Calculated properties

Calculations on cubic Al (aluminium) [Fm-3m, cubic] (in tension along [210], other stresses relaxed) with r2SCAN meta-GGA yield a length of the most stretched Al–Al bond at 12.5% tensile strain of 3.160 Å, a length of the most stretched Al–Al bond at 15% tensile strain of 3.241 Å and a length of the most stretched Al–Al bond at 17.5% tensile strain of 3.324 Å.